Calculated properties

amorphous InGaZnO4 (a-InGaZnO4), Zn atom (bonded to 4 O; 3.13 Å from the defect) at an O vacancy (charge +2; the missing O was bonded to 2 Ga and 1 Zn; nearest metals Ga at 1.6 Å, Zn at 1.9 Å, Zn at 2.5 Å, Ga at 2.8 Å and Zn at 3.1 Å) by HSE06 on r²SCAN geometries (remark: such values missed their lab check; a learned potential made the glass; includes a lasting rearrangement of the glass) → C_Q (e²qQ/h) of ⁶⁷Zn -9.5 MHz